| compound | symmetry | functional | remark | HSE06 mean altermagnetic band splitting [eV] |
|---|---|---|---|---|
| Fe₁₁O₁₆ | No. 10 | a test of r2SCAN+U's magnetic order (no splitting calculated) | not an altermagnet | 0.000 |